First-principles data

When the recoil ejection of HfCl2 from the surface of rearranged form of bare monoclinic HfO2(001), then modified (added HCl: 5.7 per nm²) (HfCl2 with its shared ligands kicked outward normal to the surface, its Hf bonded to 5 surface O atoms and its Cl atoms making 1 bonds to surface Hf, Hf 2.20 Å under the uppermost atom, 1.06 nm², 0 K) is calculated with r2SCAN molecular dynamics (remark: not checked against measurements), the estimated outward kinetic energy of the ejected HfCl2(OH)2 after a recoil of 14.71 eV is 4.48 eV and the estimated outward kinetic energy of the ejected HfCl2(OH)2 after a recoil of 24.52 eV is 13.64 eV.